First-principles data

With r2SCAN+SOC, we obtain for Li3Tl in Fm-3m, #225 (DFT-r2SCAN optimised crystal structure) a ballistic conductance per unit area across the (001) plane of 0.666 ×10¹⁵ S/m², a ballistic conductance per unit area across the (110) plane of 0.673 ×10¹⁵ S/m² and a ballistic conductance per unit area across the (111) plane of 0.691 ×10¹⁵ S/m².
With GGA-PBEsol, we obtain for LaIrP in I41md, #109 (DFT-r2SCAN optimised crystal structure) a ballistic conductance per unit area across the (001) plane of 0.311 ×10¹⁵ S/m², a ballistic conductance per unit area across the (100) plane of 0.362 ×10¹⁵ S/m², a ballistic conductance per unit area across the (110) plane of 0.419 ×10¹⁵ S/m², a ballistic conductance per unit area across the (101) plane of 0.376 ×10¹⁵ S/m² and a ballistic conductance per unit area across the (111) plane of 0.422 ×10¹⁵ S/m².
Calculations on A15 Mo3Al in Pm-3n with LAK (remark: not checked against measurements) yield a ballistic conductance per unit area across the (001) plane of 0.581 ×10¹⁵ S/m², a ballistic conductance per unit area across the (110) plane of 0.507 ×10¹⁵ S/m², a ballistic conductance per unit area across the (111) plane of 0.519 ×10¹⁵ S/m² and an average Sharvin conductance per unit area over all plane orientations of 0.536 ×10¹⁵ S/m².
With r2SCAN+SOC, we obtain for Ta6Ga5 in P63/mmc (r2SCAN structure) a ballistic conductance per unit area across the (0001) plane of 0.355 ×10¹⁵ S/m², a ballistic conductance per unit area across the (10-10) plane of 0.301 ×10¹⁵ S/m², a ballistic conductance per unit area across the (11-20) plane of 0.303 ×10¹⁵ S/m² and a ballistic conductance per unit area across the (10-11) plane of 0.351 ×10¹⁵ S/m².
Calculations on Cu2HfIn in Fm-3m, #225 (DFT-r2SCAN optimised crystal structure) with LAK yield a ballistic conductance per unit area across the (001) plane of 0.553 ×10¹⁵ S/m², a ballistic conductance per unit area across the (110) plane of 0.588 ×10¹⁵ S/m² and a ballistic conductance per unit area across the (111) plane of 0.630 ×10¹⁵ S/m².
Calculations on orthorhombic NiSi in Pnma, #62 (r²SCAN meta-GGA geometry, axes labelled c, a, b from longest to shortest) with LAK yield a ballistic conductance per unit area across the (111) plane of 0.607 ×10¹⁵ S/m².
With r²SCAN, we obtain for CaRh6As4 in P-6m2 (r2SCAN structure) a ballistic conductance per unit area across the (0001) plane of 0.404 ×10¹⁵ S/m², a ballistic conductance per unit area across the (10-10) plane of 0.387 ×10¹⁵ S/m², a ballistic conductance per unit area across the (11-20) plane of 0.396 ×10¹⁵ S/m² and a ballistic conductance per unit area across the (10-11) plane of 0.392 ×10¹⁵ S/m².
Calculations on V2P in Pnma, #62 (r²SCAN meta-GGA geometry, axes labelled c, a, b from longest to shortest) with HSE yield a ballistic conductance per unit area across the (001) plane of 0.533 ×10¹⁵ S/m², a ballistic conductance per unit area across the (100) plane of 0.642 ×10¹⁵ S/m², a ballistic conductance per unit area across the (010) plane of 0.564 ×10¹⁵ S/m², a ballistic conductance per unit area across the (110) plane of 0.573 ×10¹⁵ S/m², a ballistic conductance per unit area across the (101) plane of 0.599 ×10¹⁵ S/m² and a ballistic conductance per unit area across the (011) plane of 0.563 ×10¹⁵ S/m².
Calculations on MgRuSn4 in I4/mcm, #140 (DFT-r2SCAN optimised crystal structure) with GGA-PBEsol yield a ballistic conductance per unit area across the (001) plane of 0.251 ×10¹⁵ S/m², a ballistic conductance per unit area across the (100) plane of 0.118 ×10¹⁵ S/m², a ballistic conductance per unit area across the (110) plane of 0.128 ×10¹⁵ S/m², a ballistic conductance per unit area across the (101) plane of 0.180 ×10¹⁵ S/m² and a ballistic conductance per unit area across the (111) plane of 0.168 ×10¹⁵ S/m².
Calculations on Hf3Si2 in P4/mbm, #127 (DFT-r2SCAN optimised crystal structure) with r2SCAN+SOC yield a ballistic conductance per unit area across the (001) plane of 0.580 ×10¹⁵ S/m², a ballistic conductance per unit area across the (100) plane of 0.449 ×10¹⁵ S/m², a ballistic conductance per unit area across the (110) plane of 0.436 ×10¹⁵ S/m², a ballistic conductance per unit area across the (101) plane of 0.553 ×10¹⁵ S/m² and a ballistic conductance per unit area across the (111) plane of 0.538 ×10¹⁵ S/m².
With r²SCAN, we obtain for TiBe in Pm-3m, #221 (DFT-r2SCAN optimised crystal structure) a ballistic conductance per unit area across the (001) plane of 0.248 ×10¹⁵ S/m², a ballistic conductance per unit area across the (110) plane of 0.250 ×10¹⁵ S/m² and a ballistic conductance per unit area across the (111) plane of 0.251 ×10¹⁵ S/m².
Calculations on LiRhGa2 in Fm-3m, #225 with LAK (remark: not checked against measurements) yield a ballistic conductance per unit area across the (001) plane of 0.916 ×10¹⁵ S/m², a ballistic conductance per unit area across the (110) plane of 0.886 ×10¹⁵ S/m², a ballistic conductance per unit area across the (111) plane of 0.919 ×10¹⁵ S/m² and an average Sharvin conductance per unit area over all plane orientations of 0.908 ×10¹⁵ S/m².
With GGA-PBEsol, we obtain for LaAlSi2 in P-3m1 (r2SCAN structure) a ballistic conductance per unit area across the (0001) plane of 0.134 ×10¹⁵ S/m², a ballistic conductance per unit area across the (10-10) plane of 0.382 ×10¹⁵ S/m², a ballistic conductance per unit area across the (11-20) plane of 0.391 ×10¹⁵ S/m² and a ballistic conductance per unit area across the (10-11) plane of 0.361 ×10¹⁵ S/m².
With r²SCAN, we obtain for Lu5In3 in P63/mcm, #193 (DFT-r2SCAN optimised crystal structure) (remark: a lower, magnetic state may exist) a ballistic conductance per unit area across the (0001) plane of 0.311 ×10¹⁵ S/m², a ballistic conductance per unit area across the (10-10) plane of 0.270 ×10¹⁵ S/m², a ballistic conductance per unit area across the (11-20) plane of 0.280 ×10¹⁵ S/m² and a ballistic conductance per unit area across the (10-11) plane of 0.309 ×10¹⁵ S/m².
Calculations on A15 Nb3Si in Pm-3n, #223 (DFT-r2SCAN optimised crystal structure) with HSE (remark: the lattice has imaginary phonons at 295 K in one or more functionals) yield a ballistic conductance per unit area across the (001) plane of 0.718 ×10¹⁵ S/m², a ballistic conductance per unit area across the (110) plane of 0.777 ×10¹⁵ S/m² and a ballistic conductance per unit area across the (111) plane of 0.793 ×10¹⁵ S/m².
Calculations on Zr6CuBi2 in P-62m, #189 (DFT-r2SCAN optimised crystal structure) with GGA-PBEsol yield a ballistic conductance per unit area across the (0001) plane of 0.624 ×10¹⁵ S/m², a ballistic conductance per unit area across the (10-10) plane of 0.221 ×10¹⁵ S/m², a ballistic conductance per unit area across the (11-20) plane of 0.220 ×10¹⁵ S/m² and a ballistic conductance per unit area across the (10-11) plane of 0.562 ×10¹⁵ S/m².
Calculations on Nb5Ga4 in P63/mcm (r2SCAN structure) with GGA-PBEsol yield a ballistic conductance per unit area across the (0001) plane of 0.327 ×10¹⁵ S/m², a ballistic conductance per unit area across the (10-10) plane of 0.282 ×10¹⁵ S/m², a ballistic conductance per unit area across the (11-20) plane of 0.283 ×10¹⁵ S/m² and a ballistic conductance per unit area across the (10-11) plane of 0.320 ×10¹⁵ S/m².
Calculations on LaNiPO in P4/nmm, #129 (DFT-r2SCAN optimised crystal structure) with r2SCAN+SOC yield a ballistic conductance per unit area across the (001) plane of 0.0366 ×10¹⁵ S/m², a ballistic conductance per unit area across the (100) plane of 0.572 ×10¹⁵ S/m², a ballistic conductance per unit area across the (110) plane of 0.538 ×10¹⁵ S/m², a ballistic conductance per unit area across the (101) plane of 0.514 ×10¹⁵ S/m² and a ballistic conductance per unit area across the (111) plane of 0.509 ×10¹⁵ S/m².
With HSE, we obtain for VRh in P4/mmm (r2SCAN structure) (remark: the lattice has imaginary phonons at 295 K in one or more functionals) a ballistic conductance per unit area across the (001) plane of 1.18 ×10¹⁵ S/m², a ballistic conductance per unit area across the (100) plane of 1.32 ×10¹⁵ S/m², a ballistic conductance per unit area across the (110) plane of 1.47 ×10¹⁵ S/m², a ballistic conductance per unit area across the (101) plane of 1.40 ×10¹⁵ S/m² and a ballistic conductance per unit area across the (111) plane of 1.49 ×10¹⁵ S/m².
Calculations on TiCuGe in Pnma (r2SCAN structure, axes b < a < c) with LAK yield a ballistic conductance per unit area across the (111) plane of 0.366 ×10¹⁵ S/m².
With r²SCAN, we obtain for La2CCl in R-3m (r2SCAN structure) a ballistic conductance per unit area across the (0001) plane of 0.186 ×10¹⁵ S/m², a ballistic conductance per unit area across the (10-10) plane of 0.417 ×10¹⁵ S/m², a ballistic conductance per unit area across the (11-20) plane of 0.424 ×10¹⁵ S/m² and a ballistic conductance per unit area across the (10-11) plane of 0.413 ×10¹⁵ S/m².
With HSE, we obtain for CaIrSn2 in Cmcm, #63 (r2SCAN-relaxed structure, a < c < b) a ballistic conductance per unit area across the (111) plane of 0.415 ×10¹⁵ S/m².
With TASK, we obtain for LaPt in Cmcm, #63 (remark: not checked against measurements) a ballistic conductance per unit area across the (111) plane of 0.736 ×10¹⁵ S/m² and an average Sharvin conductance per unit area over all plane orientations of 0.684 ×10¹⁵ S/m².
With GGA-PBEsol, we obtain for YAlGe in Cmcm, #63 (r2SCAN-relaxed structure, a < c < b) a ballistic conductance per unit area across the (001) plane of 0.338 ×10¹⁵ S/m², a ballistic conductance per unit area across the (100) plane of 0.454 ×10¹⁵ S/m², a ballistic conductance per unit area across the (010) plane of 0.277 ×10¹⁵ S/m², a ballistic conductance per unit area across the (110) plane of 0.434 ×10¹⁵ S/m², a ballistic conductance per unit area across the (101) plane of 0.406 ×10¹⁵ S/m² and a ballistic conductance per unit area across the (011) plane of 0.332 ×10¹⁵ S/m².